Li4Sn3V5O16 (P1, no. 1) by PBEsol+U+V (each end's U and V by linear response) -> average voltage for full Li extraction (PBEsol+U+V) 3.74 V
LiV(PO4)(OH) (P-1, no. 2) by PBEsol+U+V (each end's U and V by linear response) -> average voltage for full Li extraction (PBEsol+U+V) 4.19 V